DFT results

Within rev-vdW-DF2, the band of the O-C stretch of CH3 bonded to O (mixed with the skeletal bend at Si bonded to C and three O; 2 modes per cell) at the reacting site after the step O-H* + SiPh(OMe)3 → O-SiPh(OMe)2* + MeOH on α-cristobalite SiO2(101) with 4.9 single silanols per nm² (1.6 nm² cell) (remark: the product may have lower forms) is found to have a mean internuclear distance r of the bonds taking part in the stretch of 1.442 angstrom.